Calculations on aluminum substituting for carbon (Al_{C}) in 4H-silicon carbide (4H, hexagonal C site, charge state -1) with PBEsol (partly with r2SCAN force constants) + T-matrix (remark: not checked against measurements; the defect's scattering is probably a little low; a weak resonance can come from the cell's size; from a small supercell, whose images affect the defect strongly) yield a resonant phonon-scattering frequency of 5.3 THz.
Calculations on boron substituting for arsenic (B_{As}) in zinc-blende aluminum arsenide (q = -2) with HSE06 (partly with r2SCAN force constants) + T-matrix (remark: not checked against measurements; the defect's scattering is probably a little low; a weak resonance can come from the cell's size) yield a resonant phonon-scattering frequency of 4.5 THz.
Calculations on a copper interstitial (Cu_{i}) in zinc-blende Ge0.5Si0.5 [F-43m, cubic] (ordered structure, +1 charge state) with HSE06 (partly with r2SCAN force constants) + T-matrix (remark: not checked against measurements; the real, disordered material conducts heat much less well) yield a resonant phonon-scattering frequency of 1.9 THz.
Calculations on In on B's site in cubic BAs [F-43m] (neutral) with r2SCAN + T-matrix (remark: not checked against measurements) yield a resonant phonon-scattering frequency of 2.8 THz.
Calculations on arsenic substituting for nitrogen (As_{N}) in cubic boron nitride [F-43m, cubic] (electrically neutral) with r2SCAN + T-matrix (remark: not checked against measurements) yield a resonant phonon-scattering frequency of 8.4 THz.
Calculations on Pt on Ga's site in wurtzite GaN [P63mc] (neutral, 3 unpaired electrons) with PBEsol (partly with r2SCAN force constants) + T-matrix (remark: not checked against measurements; leaves out scattering by the defect's spin or reorientation) yield a resonant phonon-scattering frequency of 1.9 THz.
With PBEsol (partly with r2SCAN force constants) + T-matrix, we obtain for iron substituting for magnesium (Fe_{Mg}) in rock-salt magnesia (charge state +1, 5 unpaired electrons) (remark: not checked against measurements; the defect's scattering is probably a little low; a weak resonance can come from the cell's size; leaves out scattering by the defect's spin or reorientation) a resonant phonon-scattering frequency of 5.5 THz.
With HSE06 (partly with r2SCAN force constants) + T-matrix, we obtain for As on Al's site in α-Al2O3 [R-3c] (charge -2, As relaxed off the site) (remark: not checked against measurements; the defect's scattering is probably a little low; a weak resonance can come from the cell's size) a resonant phonon-scattering frequency of 3.6 THz.
With HSE06 (partly with r2SCAN force constants) + T-matrix, we obtain for phosphorus substituting for nitrogen (P_{N}) in 2H-aluminum nitride (net charge: +1, unpaired electrons: 1) (remark: not checked against measurements; the defect's scattering is probably a little low; a weak resonance can come from the cell's size; leaves out scattering by the defect's spin or reorientation) a resonant phonon-scattering frequency of 4.1 THz.
Calculations on Ru on C's site in C [Fd-3m] (neutral) with r2SCAN + T-matrix (remark: not checked against measurements) yield a resonant phonon-scattering frequency of 6.4 THz.
Calculations on a substitutional calcium dopant (Ca_{Ge}) in diamond-cubic germanium (q = -2, Ca displaced from the lattice site on relaxation, similar to a vacancy–interstitial complex) with r2SCAN + T-matrix (remark: not checked against measurements) yield a resonant phonon-scattering frequency of 1.5 THz.
Calculations on bismuth substituting for arsenic (Bi_{As}) in ZB gallium(III) arsenide (electrically neutral) with r2SCAN + T-matrix (remark: not checked against measurements) yield a resonant phonon-scattering frequency of 1.6 THz.